Simulation summary

Within PBE, Nb5Ni4As4 (space group I4/m, no. 87) is found to have a heat of formation of -0.53 eV per atom.